First-principles data

At the r²SCAN level, BaGe in No. 141 shows a principal component of the electric field gradient at the barium site of -3.94 ×10²¹ V/m², a quadrupole asymmetry parameter for barium of 0.50, a magnitude of the Ba quadrupole coupling constant of 22.5 MHz, a max. NQR freq. (Ba) of 11.7 MHz, a principal component of the electric field gradient at the germanium site of -14.0 ×10²¹ V/m² and a quadrupole asymmetry parameter for germanium of 0.93.